At the HSE06 on r²SCAN geometries level, a Zn atom (bonded to 5 O at 1.90 to 2.36 Å) in amorphous InGaZnO4 of low density (5.53 g/cm³) (defect-free, quenched sample 5) (remark: such values missed their lab check; a learned potential made the glass) shows a quadrupole coupling C_Q of ⁶⁷Zn of 19.8 MHz.